| compound | case | functional | remark | log10 of the probability of reaction per impinging gas molecule at 300 °C, provided the layer does not block it |
|---|---|---|---|---|
| HCOOH* → HCOO* + H* on ethylbenzene-precovered Mo(110) (1.7 molecules/nm²) | 1.75 nm² cell, PhEt: ethylbenzene | harmonic transition-state theory on r²SCAN+rVV10//rev-vdW-DF2 | the same calculation in rev-vdW-DF2 missed its lab check on clean surfaces' barriers; the search may have missed a lower arrangement of the layer; any barrier to entering the layer is left out | 0.0 |
| the reaction Ru(PhEt)(chd)* → Ru(cyclo[CH2CHCHCHCHCH])(PhEt)* + H* on Ru(0001) precovered with 10.1 H per nm² | 1.59 nm² cell, PhEt: ethylbenzene, chd: 1,3-cyclohexadiene | harmonic transition-state theory on RPBE//rev-vdW-DF2 | the search may have missed a lower arrangement of the layer; any barrier to entering the layer is left out; may be too fast, as any rise to the separated fragments isn't counted | -17.1 |